Within PW91, Cs2LiInCl4 (P4mm) is found to have a CBM effective mass of 0.57 m_e.
CuBiSCl2 (Cmcm) (+2% uniaxial strain along [100], other dimensions held) was studied in LDA, where its CBM effective mass equals 0.36 m_e.
ZrWO5 (I4mm) was studied in r2SCAN, where its CBM effective mass equals 0.47 m_e.
Within PBE, cubic perovskite PbSnO3 is found to have a CBM effective mass of 0.22 m_e.
rock-salt SrSe (Fm-3m) (+1.2% uniaxial strain along [001]) was studied in PBEsol (remark: doubtful), where its CBM effective mass equals 0.38 m_e.
Within PBEsol, Na3Li3CdBr8 (C2/m) (+0.75% biaxial strain in the (100) plane) is found to have a CBM effective mass of 0.37 m_e.
Within PBE, ordered MgSi0.5Ge0.5O3 (R3) is found to have a CBM effective mass of 0.37 m_e.
ScPb2NbO6 (Amm2) was studied in LAK, where its CBM effective mass equals 0.94 m_e.
ScYO3 (R3c) (-2.25% uniaxial strain along [0001], other dimensions held) was studied in r2SCAN, where its CBM effective mass equals 1.09 m_e.
Within PBEsol, ZnS (P3m1) (-3.6% uniaxial strain along [0001], other dimensions held) is found to have a CBM effective mass of 0.18 m_e. In experiments on unstrained ZnS (phase not stated), the electron mass is 0.28 m_e (at Γ).
Within WC, Cs2PNO6 (Pm) (+1% biaxial strain in the (100) plane) is found to have a CBM effective mass of 1.09 m_e.
Within PBE, K5NaS3 (P-62m) is found to have a CBM effective mass of 0.32 m_e.
CuAlTi2O6 (R3) (-2.25% biaxial strain in the (0001) plane) was studied in rev-vdW-DF2 (remark: doubtful), where its CBM effective mass equals 2.82 m_e.
Within LDA, MgLu2O4 (I4/mmm) is found to have a CBM effective mass of 0.49 m_e.
HfZrTi2O8 (Pm) (+2% uniaxial strain along [001], other dimensions held) was studied in PBEsol, where its CBM effective mass equals 1.03 m_e.
CdP2 (I4122) (+4.5% shear strain between [110] and [001]) was studied in GLLB-SC, where its CBM effective mass equals 0.31 m_e.
Al3B3N5P (Amm2) was studied in rev-vdW-DF2, where its CBM effective mass equals 0.44 m_e.
Within LDA, Y2Pd2SiTe (R3m) (remark: doubtful: the gap is so narrow that the bands may be inverted) is found to have a CBM effective mass of 0.38 m_e.
Ca2H3PO6 (P-62m) (+2.4% uniaxial strain along [0001]) was studied in r2SCAN, where its CBM effective mass equals 0.59 m_e.
Within PBE, Mg4ZnS2Te3 (Cm) (on the lattice of Cd4ZnS2Te3) (remark: doubtful) is found to have a CBM effective mass of 0.16 m_e.
Within PBEsol+D3, ordered GaSe0.5S0.5 (P63mc) (+2% uniaxial strain along [1-100]) (remark: doubtful) is found to have a CBM effective mass of 0.41 m_e.
Within rev-vdW-DF2, Li2Nb4O11 (C2/m) (remark: doubtful) is found to have a CBM effective mass of 1.39 m_e.
γ-Si3N4 was studied in PBE, where its CBM effective mass equals 0.38 m_e. In the lab, Si3N4 (amorphous) shows an electron mass of 0.5 m_e (film, approximate value).
SiPCl (P1) (+1.6% uniaxial strain along [001], other dimensions held) was studied in r²SCAN+D3(BJ) (remark: doubtful), where its CBM effective mass equals 0.84 m_e.